DFT results

GGA-PBEsol gives HfZrPt2AlBi (I-4) (+2% uniaxial strain along [001], other dimensions held) a hole effective mass m<sub>h</sub>* harmonically averaged over directions of 0.577 m₀, a strain-induced change in total energy of 5.183 meV/atom and a uniaxial stress (+ tensile, − compressive) of 3.940 GPa. r2SCAN+rVV10 gives C<sub>14</sub>H<sub>24</sub>Sn<sub>2</sub> (#12) (remark: doubtful) a hole effective mass m<sub>h</sub>* harmonically averaged over directions of 2.432 m₀. WC gives In<sub>4</sub>SiO<sub>8</sub> (#12) (under 8 GPa pressure) (remark: doubtful) a hole effective mass m<sub>h</sub>* harmonically averaged over directions of 4.088 m₀. r²SCAN gives lithium rubidium molybdate (#159) (+1% (0001) biaxial strain) (remark: doubtful) a hole effective mass m<sub>h</sub>* harmonically averaged over directions of 3.760 m₀. BEEF-vdW predicts that CdZrN<sub>2</sub> (#141) has a hole effective mass m<sub>h</sub>* harmonically averaged over directions of 0.613 m₀, a shear modulus (VRH average) of 77.59 GPa, a Hill-averaged Young's modulus of 200.4 GPa, a C<sub>11</sub> of 285.1 GPa and a C<sub>12</sub> of 153.3 GPa. TASK gives Al<sub>2</sub>WO<sub>6</sub> (#162) a hole effective mass m<sub>h</sub>* harmonically averaged over directions of 0.831 m₀. GGA-PBEsol gives Th<sub>2</sub>NAsO (#1) a hole effective mass m<sub>h</sub>* harmonically averaged over directions of 0.836 m₀, a shear modulus (VRH average) of 72.94 GPa, a Hill-averaged Young's modulus of 185.9 GPa, a maximum phonon frequency at Γ (simulation cell) of 531.8 cm-1, a total-energy difference E − E(ordered P3m1) of 0.182 meV/atom and a polycrystalline Poisson's ratio ν (Hill average) of 0.274. GGA-PBEsol predicts that ordered Mg<sub>0.75</sub>Hg<sub>0.25</sub>Se (#25) (cell parameters taken from Cd<sub>3</sub>HgSe<sub>4</sub>) (remark: doubtful) has a hole effective mass m<sub>h</sub>* harmonically averaged over directions of 0.713 m₀. GLLB-SC gives aluminum orthoarsenate (#20) (-1% (001) biaxial strain) a hole effective mass m<sub>h</sub>* harmonically averaged over directions of 3.166 m₀. WC predicts that K<sub>2</sub>SrO<sub>2</sub> (#164) (remark: doubtful: the gap is so narrow that the bands may be inverted) has a hole effective mass m<sub>h</sub>* harmonically averaged over directions of 0.664 m₀. vdW-DF3-opt2 predicts that BaSrHfS<sub>4</sub> (#65) (+1% (001) biaxial strain) (remark: doubtful) has a hole effective mass m<sub>h</sub>* harmonically averaged over directions of 0.864 m₀. HSEsol predicts that CH3Br (Cmc21) (remark: doubtful) has a hole effective mass m<sub>h</sub>* harmonically averaged over directions of 2.709 m₀. DFT-LDA gives hexagonal Ge<sub>2</sub>Bi<sub>2</sub>Te<sub>5</sub> (#164) (-1.6% (0001) biaxial strain) (remark: doubtful: the gap is so narrow that the bands may be inverted) a hole effective mass m<sub>h</sub>* harmonically averaged over directions of 0.049 m₀. GLLB-SC predicts that beta-tridymite silicon(IV) oxide (strained +2.4% in shear between [1-100] and [0001]) (remark: doubtful) has a hole effective mass m<sub>h</sub>* harmonically averaged over directions of 1.677 m₀. WC gives Si<sub>3</sub>CS<sub>8</sub> (#5) a hole effective mass m<sub>h</sub>* harmonically averaged over directions of 1.288 m₀. r2SCAN+D3(BJ) predicts that C<sub>22</sub>H<sub>18</sub>B<sub>2</sub> (#14) (under 8 GPa pressure) (remark: doubtful) has a hole effective mass m<sub>h</sub>* harmonically averaged over directions of 1.996 m₀.